Task: estimate the r2SCAN result for Hf3Fe4In (space group C2/m).
Answer: a 7.611 Å, b 4.392 Å, lattice constant c 7.606 Å, calculated density 12.10 g/cm^3, nearest-neighbor distance averaged over all atoms 2.647 Å and mean nearest-neighbour (NN) distance of hafnium for a coordination number of 8 2.682 Å

Task: estimate the HSE06 result for a neutral P interstitial in Ga6Al2P5As3 (space group Pm) (32-atom cell).
Answer: calculated largest eigenvalue gap in the neighborhood of the Fermi level 0.553 eV and calculated E_gap (HOMO-LUMO) 0.000 eV

Task: estimate the PBEsol+DMFT result for SrMnGe (space group No. 129).
Answer: highest long-lived on-site d-electron moment in the paramagnetic (PM) phase 2.577 μB and largest instantaneous d-shell moment m_inst 3.008 μB

Task: estimate the HISS result for the (010) surface of Mg4La2PtPd (space group Amm2) (10.7 Å film).
Answer: E_vac − EF 3.20 eV

Q: What does r2SCAN give for the (101) surface of Ti2Rh4Ni2B (space group I4/mmm) (8.8 Å film)?
A: The E_vac − EF is 5.23 eV.

Q: What does r2SCAN+D3(BJ)-ATM give for the Ta_V defect in NaVO₂F₂ (space group No. 4) (substitution level 1/4)?
A: The substitution energy E_sub is -1.86 eV.

Task: estimate the r2SCAN+D3(BJ) result for LuAlNb2O8 (space group P1).
Answer: calculated largest eigenvalue gap in the neighborhood of the Fermi level 3.573 eV and calculated E_gap (HOMO-LUMO) 3.573 eV

Task: estimate the PBEsol result for the Ag_Hg defect (site 2 of 4) in ordered HgS₀.₁₂₅Te₀.₈₇₅ (space group No. 42) (substitution level 1/16).
Answer: substitution energy E_sub 0.44 eV

Task: estimate the PBEsol result for the neutral Ca_Mg defect in CaMgSn₆ (space group No. 123) (pure-element reservoirs, 32-atom supercell).
Answer: formation energy -1.69 eV

Task: estimate the HSEsol result for a (010)-oriented ScZr₅Rh₆ surface (space group No. 65) (6.9 Å thick layer).
Answer: E_vac − EF 4.12 eV

Task: estimate the optB88-vdW result for the P_Te defect (site 2 of 2) in Y₃SnTe₂ (space group No. 15) (substitution level 1/12).
Answer: DOS near EF (about ±0.4 eV) 0.310 states/eV per atom

Task: estimate the r2SCAN result for the Pb_Si defect (site 5 of 5) in ordered Si₀.₅Ge₀.₁Sn₀.₄ (space group No. 5) (substitution level 1/15).
Answer: substitution energy E_sub 0.36 eV